compound  space group  functional  result  experiment
Si2N2O  Cmc21  DFT-PBEsol  polycrystalline shear modulus in the Voigt-Reuss-Hill approximation 92.52 GPa; VRH-averaged elastic modulus E 222.6 GPa; Voigt-Reuss-Hill Poisson ratio ν_VRH 0.203; polycrystalline longitudinal elastic wave velocity vl 9.460 km/s; isotropic aggregate VS 5.774 km/s  shear modulus = 100 GPa (ceramic, extrapolated to zero porosity, MgO additive, ultrasonic phase comparison), Young's modulus = 230 GPa (ceramic, extrapolated to zero porosity, MgO additive, ultrasonic phase comparison), Poisson's ratio = 0.2 (ceramic, extrapolated to zero porosity, MgO additive, ultrasonic phase comparison)
MgLu2SiO6  R-3  PET-OMat-S (machine-learned potential)  polycrystalline shear modulus in the Voigt-Reuss-Hill approximation 80.79 GPa; VRH-averaged elastic modulus E 203.1 GPa; C11 307.0 GPa; C12 112.5 GPa; C13 39.48 GPa; C33 269.7 GPa  -